DFT results

Calculations on GdRhH6 (R-3m) with r2SCAN yield a bulk modulus K of 80 GPa.
With PBEsol, we obtain for NbPtCu₂ (P4/mmm) a bulk modulus K of 194 GPa.
With PBEsol, we obtain for Pt (Fm3̄m) a bulk modulus K of 290 GPa. In the lab, it shows a bulk modulus of 278 GPa (compressibility).
Calculations on IrCo₄ (R3̄m) with PBEsol yield a bulk modulus K of 247 GPa.
With PBEsol, we obtain for YSn₃Sb₄ (Pm3̄m) a bulk modulus K of 59 GPa.
Calculations on ZrAgGa2 (P4/mmm) with PET-OMAD-S (machine-learned potential) yield a bulk modulus K of 106 GPa.
With PBEsol, we obtain for SrTaIr₂Al (I4̄m2) a bulk modulus K of 138 GPa.
With HSE06, we obtain for Ba₂HgAuAs₂ (P6̄m2) a bulk modulus K of 43 GPa.